gas-phase reaction Cu(acac)(NCMe) → Cu(acac) + MeCN, NCMe: acetonitrile, acac: acetylacetonato; PBE0-D3(BJ); r(Cu-N), leaving ligand, reactant geometry 1.813 Å; sum of Wiberg-Mayer bond orders to the leaving ligand 0.42; relaxed force constant of the bond that breaks 199 N/m; Bader charge of the leaving ligand in the reactant -0.02 e; bond snapping energy (electronic, unrelaxed fragments) 143 kJ mol⁻¹